Calculated properties

At the PBE0-D3(BJ)//ωB97X-D3(BJ) level, the gas-phase dissociative ionization e⁻ + SbCl3(NMe3) → SbCl2(NMe3) + Cl⁺ + 2 e⁻ (remark: not checked against measurements) shows a thermochemical threshold energy at 0 K of 16.45 eV.
At the PBE0-D3(BJ)//ωB97X-D3(BJ) level, the gas-phase dissociative electron attachment e⁻ + Co(CO)2(NO)(thf) → Co(CO)2(thf) + NO⁻ (thf: tetrahydrofuran) (remark: not checked against measurements) shows a thermochemical threshold energy at 0 K of 1.69 eV.